HSE predicts that Br substituting for O in 2H-YCuO2 in P63/mmc (1 in 16) (remark: doubtful: it includes the strain energy of another functional's geometry) has a substitution energy of 4.45 eV.